{"formula": "BaAl2Ge2O8", "sg": "P21/c, no. 14", "xc": "r²SCAN", "effective electron mass at 21° to the a direction [m_0]": 0.48, "conduction-band effective mass normal to that direction [m_0]": 0.46}
{"formula": "La6P3OS2", "sg": "C2/m", "xc": "r2SCAN+rVV10", "ρλ product along the least favorable axis [×10⁻¹⁶ Ω m²]": 26.6}
{"formula": "Ti4CNS2", "sg": "P-3m1, no. 164", "xc": "r²SCAN", "ε′(633 nm)": -0.03, "dielectric loss factor ε″ at 633 nm wavelength": 15}
{"formula": "Hf3Ti3CoTe2", "sg": "P-62m, no. 189", "xc": "r²SCAN", "position of the reflectivity dip [nm]": 460, "dip reflectance [%]": 45}